DFT results

RPBE//rev-vdW-DF2 predicts that adsorbed CH3 on the (111) surface of iridium (supercell area of 1.03 nm²) (remark: at best metastable in rev-vdW-DF2; a forced packing, past saturation) has an adsorption energy per adsorbate averaged over the adlayer, 13.6 per square nanometre, negative if bound of -0.14 eV. r2SCAN+rVV10//rev-vdW-DF2 gives CO on Si-terminated t-MoSi2(112) (supercell area of 1.24 nm²) (remark: not checked against measurements) an adsorption energy per adsorbate averaged over the adlayer, 0.8 per square nanometre, negative if bound of -0.74 eV. r2SCAN+rVV10//rev-vdW-DF2 gives an adlayer of CH3 on Mo(111) (1.2 nm² cell) an adsorption energy per adsorbate averaged over the adlayer, 0.8 per square nanometre, negative if bound of -2.43 eV, an adsorption energy per adsorbate averaged over the adlayer, 3.3 per square nanometre, negative if bound of -2.47 eV, an adsorption energy per adsorbate averaged over the adlayer, 5.8 per square nanometre, negative if bound of -2.44 eV, an adsorption energy per adsorbate averaged over the adlayer, 7.5 per square nanometre, negative if bound of -2.37 eV, an adsorption energy per adsorbate averaged over the adlayer, 9.2 per square nanometre, negative if bound of -2.18 eV and an adsorption energy per adsorbate averaged over the adlayer, 10.0 per square nanometre, negative if bound of -2.05 eV. optB88-vdW//rev-vdW-DF2 gives an adlayer of NH3 on Rh(211) (1.07 nm² cell) an adsorption energy per adsorbate averaged over the adlayer, 0.9 per square nanometre, negative if bound of -1.20 eV, an adsorption energy per adsorbate averaged over the adlayer, 3.7 per square nanometre, negative if bound of -1.02 eV, an adsorption energy per adsorbate averaged over the adlayer, 5.6 per square nanometre, negative if bound of -0.85 eV and an adsorption energy per adsorbate averaged over the adlayer, 7.5 per square nanometre, negative if bound of -0.71 eV. rev-vdW-DF2 predicts that an adlayer of CO on Si-terminated TiSi2(111) in the C54 phase (supercell area of 1.36 nm²) (remark: not checked against measurements; the surface itself rearranges) has an adsorption energy per adsorbate averaged over the adlayer, 8.8 per square nanometre, negative if bound of -0.83 eV, an adsorption energy per adsorbate averaged over the adlayer, 11.0 per square nanometre, negative if bound of -0.73 eV and an adsorption energy per adsorbate averaged over the adlayer, 13.2 per square nanometre, negative if bound of -0.64 eV. optB88-vdW//rev-vdW-DF2 gives an adlayer of C6H6 on Si-terminated Mo3Si(110) (1.35 nm² cell) (remark: not checked against measurements) an adsorption energy per adsorbate averaged over the adlayer, 0.7 per square nanometre, negative if bound of -0.62 eV, an adsorption energy per adsorbate averaged over the adlayer, 1.5 per square nanometre, negative if bound of -0.64 eV, an adsorption energy per adsorbate averaged over the adlayer, 2.2 per square nanometre, negative if bound of -0.67 eV and an adsorption energy per adsorbate averaged over the adlayer, 3.0 per square nanometre, negative if bound of -0.68 eV. rev-vdW-DF2 predicts that an adsorbate layer of C2H4 on Si-terminated RhSi(011) with the MnP structure (axes c > a > b) (supercell area of 1.58 nm²) (remark: not checked against measurements; lies above a mixture of thinner and denser layers in rev-vdW-DF2) has an adsorption energy per adsorbate averaged over the adlayer, 1.9 per square nanometre, negative if bound of -1.01 eV, an adsorption energy per adsorbate averaged over the adlayer, 2.5 per square nanometre, negative if bound of -0.95 eV and an adsorption energy per adsorbate averaged over the adlayer, 3.8 per square nanometre, negative if bound of -0.95 eV. rev-vdW-DF2 predicts that the NO(ads) layer on HfSi(210) (Si-term., b < c < a) (supercell area of 1.07 nm²) (remark: not checked against measurements; at best metastable in rev-vdW-DF2; lies above a mixture of thinner and denser layers in rev-vdW-DF2) has an adsorption energy per adsorbate averaged over the adlayer, 6.5 per square nanometre, negative if bound of -2.74 eV. RPBE//rev-vdW-DF2 gives an adlayer of NO on Si-terminated Mo5Si3(110) (1.01 nm² cell) (remark: not checked against measurements; at best metastable in rev-vdW-DF2; lies above a mixture of thinner and denser layers in rev-vdW-DF2) an adsorption energy per adsorbate averaged over the adlayer, 8.0 per square nanometre, negative if bound of -1.30 eV. RPBE//rev-vdW-DF2 predicts that an adlayer of N(CH3)3 on Pt(111) (1.29 nm² cell) has an adsorption energy per adsorbate averaged over the adlayer, 0.8 per square nanometre, negative if bound of -0.16 eV, an adsorption energy per adsorbate averaged over the adlayer, 1.6 per square nanometre, negative if bound of 0.00 eV, an adsorption energy per adsorbate averaged over the adlayer, 2.3 per square nanometre, negative if bound of 0.14 eV and an adsorption energy per adsorbate averaged over the adlayer, 3.1 per square nanometre, negative if bound of 0.40 eV. optB88-vdW//rev-vdW-DF2 gives NO adlayer on the Si-terminated NiSi2 (111) facet (supercell area of 1.15 nm²) (remark: not checked against measurements; the surface itself rearranges) an adsorption energy per adsorbate averaged over the adlayer, 0.9 per square nanometre, negative if bound of -1.77 eV, an adsorption energy per adsorbate averaged over the adlayer, 10.4 per square nanometre, negative if bound of -2.09 eV and an adsorption energy per adsorbate averaged over the adlayer, 13.0 per square nanometre, negative if bound of -1.72 eV. optB88-vdW//rev-vdW-DF2 gives adsorbed C6H6 on the (10-15) surface of ruthenium (supercell area of 1.69 nm²) (remark: not checked against measurements; at best metastable in rev-vdW-DF2; a forced packing, past saturation) an adsorption energy per adsorbate averaged over the adlayer, 3.5 per square nanometre, negative if bound of -1.10 eV. optB88-vdW//rev-vdW-DF2 predicts that an adlayer of NO on Si-terminated IrSi(011) (axes b < a < c) (1.57 nm² cell) (remark: not checked against measurements; the surface itself rearranges) has an adsorption energy per adsorbate averaged over the adlayer, 6.4 per square nanometre, negative if bound of -1.68 eV and an adsorption energy per adsorbate averaged over the adlayer, 7.6 per square nanometre, negative if bound of -1.62 eV. RPBE//rev-vdW-DF2 gives PF3 adsorbed on Co/Si-terminated CoSi2(110) (supercell area of 1.21 nm²) (remark: not checked against measurements; at best metastable in rev-vdW-DF2; a forced packing, past saturation) an adsorption energy per adsorbate averaged over the adlayer, 6.6 per square nanometre, negative if bound of 0.30 eV. optB88-vdW//rev-vdW-DF2 predicts that an adsorbed CO layer on Mo–N-terminated β-phase Mo2N(001) (supercell area of 1.08 nm²) (remark: not checked against measurements; the surface itself rearranges; at best metastable in rev-vdW-DF2) has an adsorption energy per adsorbate averaged over the adlayer, 14.8 per square nanometre, negative if bound of -1.07 eV. optB88-vdW//rev-vdW-DF2 gives an adlayer of NO on Ni/Si-terminated NiSi(010) (axes b < a < c) (1.16 nm² cell) (remark: not checked against measurements) an adsorption energy per adsorbate averaged over the adlayer, 0.9 per square nanometre, negative if bound of -2.62 eV, an adsorption energy per adsorbate averaged over the adlayer, 3.5 per square nanometre, negative if bound of -2.66 eV, an adsorption energy per adsorbate averaged over the adlayer, 4.3 per square nanometre, negative if bound of -2.52 eV, an adsorption energy per adsorbate averaged over the adlayer, 5.2 per square nanometre, negative if bound of -2.37 eV and an adsorption energy per adsorbate averaged over the adlayer, 6.9 per square nanometre, negative if bound of -2.14 eV. optB88-vdW//rev-vdW-DF2 gives an adlayer of NH3 on Ru/Si-terminated CsCl-type RuSi(110) (0.97 nm² cell) (remark: not checked against measurements) an adsorption energy per adsorbate averaged over the adlayer, 1.0 per square nanometre, negative if bound of -0.96 eV, an adsorption energy per adsorbate averaged over the adlayer, 2.1 per square nanometre, negative if bound of -0.87 eV, an adsorption energy per adsorbate averaged over the adlayer, 3.1 per square nanometre, negative if bound of -0.81 eV, an adsorption energy per adsorbate averaged over the adlayer, 4.1 per square nanometre, negative if bound of -0.76 eV, an adsorption energy per adsorbate averaged over the adlayer, 5.1 per square nanometre, negative if bound of -0.65 eV and an adsorption energy per adsorbate averaged over the adlayer, 6.2 per square nanometre, negative if bound of -0.56 eV. rev-vdW-DF2 gives C6H6 adlayer on the Al-terminated Al3Ti (110) facet (supercell area of 1.87 nm²) (remark: not checked against measurements; at best metastable in rev-vdW-DF2; a forced packing, past saturation; lies above a mixture of thinner and denser layers in rev-vdW-DF2) an adsorption energy per adsorbate averaged over the adlayer, 3.7 per square nanometre, negative if bound of 0.79 eV. RPBE//rev-vdW-DF2 gives PF3 adsorbed on Al/Co-terminated CoAl(110) (supercell area of 0.91 nm²) (remark: not checked against measurements) an adsorption energy per adsorbate averaged over the adlayer, 1.1 per square nanometre, negative if bound of -1.34 eV, an adsorption energy per adsorbate averaged over the adlayer, 2.2 per square nanometre, negative if bound of -1.35 eV, an adsorption energy per adsorbate averaged over the adlayer, 3.3 per square nanometre, negative if bound of -1.29 eV, an adsorption energy per adsorbate averaged over the adlayer, 4.4 per square nanometre, negative if bound of -1.26 eV and an adsorption energy per adsorbate averaged over the adlayer, 5.5 per square nanometre, negative if bound of -0.75 eV. RPBE//rev-vdW-DF2 predicts that the NO(ads) layer on TiSi(210) (Si-term., b < c < a) (supercell area of 0.97 nm²) (remark: not checked against measurements) has an adsorption energy per adsorbate averaged over the adlayer, 1.0 per square nanometre, negative if bound of -2.37 eV, an adsorption energy per adsorbate averaged over the adlayer, 2.1 per square nanometre, negative if bound of -2.39 eV, an adsorption energy per adsorbate averaged over the adlayer, 4.1 per square nanometre, negative if bound of -2.34 eV and an adsorption energy per adsorbate averaged over the adlayer, 7.2 per square nanometre, negative if bound of -1.72 eV. rev-vdW-DF2 predicts that an adlayer of N(CH3)3 on Ni(111) (0.85 nm² cell) (remark: not checked against measurements) has an adsorption energy per adsorbate averaged over the adlayer, 1.2 per square nanometre, negative if bound of -1.11 eV and an adsorption energy per adsorbate averaged over the adlayer, 2.4 per square nanometre, negative if bound of -0.86 eV. r2SCAN+rVV10//rev-vdW-DF2 predicts that an adlayer of CH3 on Al/Sc-terminated Al3Sc(111) (1.16 nm² cell) (remark: not checked against measurements; at best metastable in rev-vdW-DF2; a forced packing, past saturation) has an adsorption energy per adsorbate averaged over the adlayer, 11.2 per square nanometre, negative if bound of -1.48 eV. rev-vdW-DF2 predicts that adsorbed CH3 on the (111) surface of copper (supercell area of 0.9 nm²) has an adsorption energy per adsorbate averaged over the adlayer, 1.1 per square nanometre, negative if bound of -1.63 eV, an adsorption energy per adsorbate averaged over the adlayer, 3.3 per square nanometre, negative if bound of -1.64 eV, an adsorption energy per adsorbate averaged over the adlayer, 4.4 per square nanometre, negative if bound of -1.64 eV, an adsorption energy per adsorbate averaged over the adlayer, 5.5 per square nanometre, negative if bound of -1.62 eV, an adsorption energy per adsorbate averaged over the adlayer, 6.7 per square nanometre, negative if bound of -1.61 eV and an adsorption energy per adsorbate averaged over the adlayer, 7.8 per square nanometre, negative if bound of -1.60 eV. optB88-vdW//rev-vdW-DF2 predicts that the NO* adlayer on Si-terminated ZrSi2(021) (cell axes c < a < b) (supercell area of 0.92 nm²) (remark: not checked against measurements; the surface itself rearranges; at best metastable in rev-vdW-DF2) has an adsorption energy per adsorbate averaged over the adlayer, 2.2 per square nanometre, negative if bound of -2.92 eV, an adsorption energy per adsorbate averaged over the adlayer, 7.6 per square nanometre, negative if bound of -2.62 eV and an adsorption energy per adsorbate averaged over the adlayer, 10.9 per square nanometre, negative if bound of -2.39 eV. r2SCAN+rVV10//rev-vdW-DF2 gives AlF adsorbed on Al/Ni-terminated NiAl(110) (supercell area of 0.94 nm²) (remark: not checked against measurements; the surface itself rearranges) an adsorption energy per adsorbate averaged over the adlayer, 12.8 per square nanometre, negative if bound of -2.74 eV.